{"formula": "amorphous In-Ga-Zn-O (In:Ga:Zn = 2:1:3)", "case": "O atom (bonded to 2 In and 2 Zn at 1.94 to 2.28 Å), melt-quench model no. 4, without defects", "xc": "LAK on r²SCAN geometries", "remark": "such values missed their lab check; a learned potential made the glass", "C_Q(¹⁷O) [MHz]": 2.10}
{"formula": "amorphous In-Ga-Zn-O (In:Ga:Zn = 5:1:3)", "case": "O atom (bonded to 1 In, 1 Ga and 2 Zn; to 1 Ga and 2 Zn without the defect; 2.92 Å from the defect) at an O vacancy holding two H (charge +2; as one H on metal and a hydroxyl; the missing O was bonded to 2 In and 2 Zn; nearest metals In at 1.9 Å, Zn at 2.1 Å, Zn at 2.2 Å, In at 2.6 Å and Zn at 3.7 Å)", "xc": "r2SCAN", "remark": "such values missed their lab check; a learned potential made the glass", "C_Q(¹⁷O) [MHz]": 3.78, "electric-field-gradient (EFG) asymmetry η": 0.23}
{"formula": "amorphous oxide of In and Ga in the atomic ratio 2:1", "case": "O atom (bonded to 1 In and 2 Ga at 1.83 to 2.15 Å) (the higher in coupling of 2 such), melt-quench model no. 7, without defects", "xc": "r²SCAN with semicore states", "remark": "such values missed their lab check; a learned potential made the glass", "C_Q(¹⁷O) [MHz]": 5.00}
{"formula": "amorphous oxide of In and Zn in the atomic ratio 2:1", "case": "O atom (bonded to 2 In and 1 Zn; 1.79 Å from the defect) at interstitial H (charge -1; as a hydroxyl; nearest metals Zn at 2.1 Å, Zn at 2.4 Å, In at 2.7 Å, In at 2.8 Å and In at 2.9 Å)", "xc": "LAK on r²SCAN geometries", "remark": "such values missed their lab check; a learned potential made the glass; it may ionize in a larger cell; metals trap two of the electrons, and in HSE06 such forms are almost never as stable as charge +1", "C_Q(¹⁷O) [MHz]": -2.68}
{"formula": "amorphous oxide of Ga and Zn in the atomic ratio 2:1", "case": "O atom (bonded to 1 Ga and 2 Zn at 1.81 to 1.94 Å), melt-quench model no. 6, without defects", "xc": "LAK on r²SCAN geometries", "remark": "such values missed their lab check; a learned potential made the glass", "C_Q(¹⁷O) [MHz]": 3.72}
{"formula": "amorphous In-Ga-Zn-O (In:Ga:Zn = 2:3:1)", "case": "O atom (bonded to 1 In and 2 Zn at 1.90 to 2.07 Å), melt-quench model no. 8, without defects", "xc": "r²SCAN with semicore states", "remark": "such values missed their lab check; a learned potential made the glass", "C_Q(¹⁷O) [MHz]": 5.71}
{"formula": "amorphous In-Ga-Zn-O (In:Ga:Zn = 10:1:1)", "case": "O atom (bonded to 4 In; 3.24 Å from the defect) at an O vacancy holding two H (charge 0; as two H on metals; the missing O was bonded to 3 In and 1 Ga; nearest metals Ga at 1.8 Å, In at 2.3 Å, In at 2.4 Å, In at 2.5 Å and In at 3.6 Å)", "xc": "r2SCAN", "remark": "such values missed their lab check; a learned potential made the glass; includes a lasting rearrangement of the glass; the sign means little, as η is near 1", "C_Q(¹⁷O) [MHz]": -2.67, "electric-field-gradient (EFG) asymmetry η": 0.94}
{"formula": "amorphous In-Ga-Zn-O (In:Ga:Zn = 1:3:2)", "case": "O atom (bonded to 1 In, 1 Ga and 1 Zn; 3.45 Å from the defect) at an O vacancy holding one H (charge +1; as H on metal; the missing O was bonded to 2 In and 1 Ga; nearest metals In at 1.9 Å, In at 2.1 Å, Ga at 2.8 Å, Zn at 3.3 Å and Ga at 3.4 Å)", "xc": "HSE06 on r²SCAN geometries", "remark": "such values missed their lab check; a learned potential made the glass", "C_Q(¹⁷O) [MHz]": 4.43}